Computed values

When Al1 Li2 O4 Rh1 (P2/m) is calculated with DD-r2SCANH, the theoretical band gap is 4.5 eV.
When Sr3BaS4 (P4/mmm) is calculated with r2SCAN, the hole mass (harmonic mean over directions) is 0.580 m_e.
When K2MgGeSe4 (I-42m) is calculated with AM05 (remark: doubtful), the hole mass (harmonic mean over directions) is 1.246 m_e.
When O8 S1 Se1 Te2 (Cm) is calculated with r2SCAN+D4, the volume is 15 Å³ per atom.